DFT results

crystal  symmetry  system  theory  remark  result
BN  P-6m2, hexagonal  2D slab, 2-layer stack  rev-vdW-DF2  -  mean distance to the nearest neighbour 1.450 Å; height between the outermost atoms 3.283 Å; mean spacing of the layers 3.282 Å
C49 TiSi2  Cmcm, orthorhombic  (100) surface, 7.0 Å thin film  GGA-PBEsol  -  mean distance to the nearest neighbour 2.465 Å; distance between the film's outermost nuclei 5.380 Å; shortest distance between two atoms 2.417 Å
wolframite-type MnMoO4  P2/c, monoclinic  (001) surface, 9.9 Å thin film  GGA-PBE  not the ground state  mean distance to the nearest neighbour 1.840 Å; distance between the film's outermost nuclei 9.679 Å; shortest distance between two atoms 1.778 Å
BP  P6_3/mmc, hexagonal  2D slab, 3-layer stack  rev-vdW-DF2  -  mean distance to the nearest neighbour 1.853 Å; height between the outermost atoms 7.155 Å; mean spacing of the layers 3.577 Å
ZrTiSi2  Pmn21  (100) surface, 5.6 Å film  GGA-PBEsol  -  mean distance to the nearest neighbour 2.488 Å; distance between the film's outermost nuclei 3.892 Å; shortest distance between two atoms 2.388 Å
Zr2Ni2In  P4/mbm, tetragonal  (100) surface, 10.8 Å thin film  GGA-PBE  -  mean distance to the nearest neighbour 2.612 Å; distance between the film's outermost nuclei 9.209 Å; shortest distance between two atoms 2.492 Å
B2 NiAl  Pm-3m, cubic  (110) surface, 6.1 Å thin film  GGA-PBE  -  mean distance to the nearest neighbour 2.463 Å; distance between the film's outermost nuclei 4.246 Å; shortest distance between two atoms 2.417 Å
GeSiN2O  Cm, monoclinic  (010) surface, 4.5 Å thin film  GGA-PBEsol  -  mean distance to the nearest neighbour 1.684 Å; distance between the film's outermost nuclei 4.221 Å; shortest distance between two atoms 1.630 Å